First-principles data

Formula; Space group; Theory; Result
Cu2SiTe2Se; No. 36; r²SCAN; "band gap pressure coefficient 13.4 meV/GPa; calculated slope of Eg versus the natural logarithm of volume -0.83 eV; calculated aV (lowest direct gap) -1.33 eV; inverse volume compressibility 61.5 GPa"
Sr11Re4O24; I41/a; r²SCAN; "band gap pressure coefficient 7.4 meV/GPa; calculated slope of Eg versus the natural logarithm of volume -0.71 eV; calculated aV (lowest direct gap) -0.87 eV; volume dependence of the magnetic moment, ∂ln m/∂ln V 0.77; inverse volume compressibility 97.0 GPa"